First-principles data

formula & system & method & remark & result \\
\hline
reaction of H$_3$PO$_4$ with Ge(OH)$_2$F–OSiH$_3$ (model compound for oxidized SiGe) that cleaves the Ge–O linkage in aqueous solution & with 3 extra explicit water molecules and 1 M etchant, via an associative route & LC-ωPBE-D3(BJ)/SMD//B3LYP-D4 & this method missed its lab check & free energy of intermediate 1 (adduct) at 25 °C with respect to the separated reactants -7.4 kJ/mol \\
aqueous reaction of H$_3$PO$_4$ with Si(NHSiH$_3$)$_2$(OH)–NHSiH$_3$ (a molecular model of silicon nitride) to cleave the Si–N linkage & with 3 extra explicit water molecules and 1 M etchant, via an associative route & PBE0-D3(BJ)/SMD//B3LYP-D4 & this method missed its lab check & free energy of intermediate 1 (adduct) at 25 °C with respect to the separated reactants 8.1 kJ/mol; G$_{rel}$ of intermediate 2 (adduct, 25 °C, reference: reactants at infinite separation) 4.5 kJ/mol; ΔG$_{TS2}$ relative to the free reactants (Si-N breaking, T = 25 °C) 9.1 kJ/mol \\